## CoCu2Sr2O2S2 (I4/mmm, No. 139)
r²SCAN results
per-atom electron population of the occupied S(3p) states: 5.2
occupied S 3p band centre relative to the VBM: -3.91 eV

## AuCr2HS4 (P-6m2)
r²SCAN results
per-atom electron population of the occupied S(3p) states: 4.7
occupied S 3p band centre relative to the VBM: -3.22 eV